Simulation summary

At the RPBE level, the (0 1 0) surface plane of cryolite-type Na3ScCl6 (3.6 Å film) shows a CBM depth below vacuum of 4.14 eV.